Computed values

Crystal & Space group & Method & Average volume per atom [Å3/atom] \\
\hline
HfCa2S4 & I4/mmm & MACE-MPA-0 (machine-learned potential) & 24 \\